Computed values

According to r2SCAN+rVV10, the reaction O-H* + MoO2Cl2 → O-MoO2Cl* + HCl at a full inhibitor layer of acetic acid (bound by AcOH + OH* → C2H3O2* + H2O; 3.4 per nm²), less one molecule per cell, on W native oxide, modeled as a-WO3 with 4.1 OH/nm² (supercell area of 1.46 nm²) (remark: one patch of a glass that a learned potential made) has a q_Bader of the reacting O atom at the transition state of -1.13 e, a q_Bader of the reacting H atom at the transition state of 0.50 e, a q_Bader of the reacting Mo atom at the transition state of 2.60 e and a q_Bader of the reacting Cl atom at the transition state of -0.53 e.
At the LAK on r2SCAN geometries level, an O atom (bonded to 1 In, 1 Ga and 1 Zn at 1.83 to 2.12 Å) in non-crystalline In–Ga–Zn oxide with [In]:[Ga]:[Zn] = 2:1:1 (defect-free quenched configuration #5) (remark: such values missed their lab check; a learned potential made the glass) shows a C_Q(¹⁷O) of 3.87 MHz.
At the B3LYP-D4/C-PCM with no outer waters level, aqueous [Fe(C3H6NO3)(H2O)4]²⁺ (octahedral, sextet, ligand bound by 1 alcohol O and 1 carboxyl O, protonated at amine N; ligand, in any protonation state: L-serinate) shows a harmonic wavenumber of the highest-frequency mode of 3814 cm-1.
At the ωB97M-V//ωB97X-D3(BJ) level, the gas-phase dissociative ionization e⁻ + GeH3(NEt2) → GeH3⁺ + NEt2 + 2 e⁻ (remark: not checked against measurements) shows a thermodynamic threshold energy at 0 K of 10.82 eV.